DFT results

triclinic C26H32N4NiO4P2S4 (P-1, No. 2) by r²SCAN+rVV10 => electric field gradient Vzz at Ni -5.45 ×10²¹ V/m², (Vxx − Vyy)/Vzz at the Ni site 0.37, Ni quadrupolar coupling constant CQ (absolute value) 21.4 MHz, frequency of the uppermost Ni NQR line 10.9 MHz, electric field gradient Vzz at P 4.95 ×10²¹ V/m², (Vxx − Vyy)/Vzz at the P site 0.48
tetragonal K2AsBr5 (I4mm, No. 107) by r²SCAN+rVV10 => electric field gradient Vzz at K 0.28 ×10²¹ V/m², (Vxx − Vyy)/Vzz at the K site 0.47, K quadrupolar coupling constant CQ (absolute value) 0.405 MHz, frequency of the uppermost K NQR line 0.210 MHz, electric field gradient Vzz at As -8.97 ×10²¹ V/m², (Vxx − Vyy)/Vzz at the As site 0.00